DFT results

At the r²SCAN molecular dynamics level, the recoil ejection of SiCl from the surface of (2×1)-reconstructed Si(100) surface with one H per dimer atom, of which 3.4 per nm² are then replaced with Cl (10.13 eV center-of-mass recoil of SiCl along the outward normal, with its Si atom 1.96 Å below the highest atom and 3 Si-Si bonds to the substrate, cell area 1.18 nm², T = 0 K, one trajectory) shows a PE gain (t = 111.6 fs) of 7.74 eV and a PE gain (t = 140.2 fs) of 8.06 eV.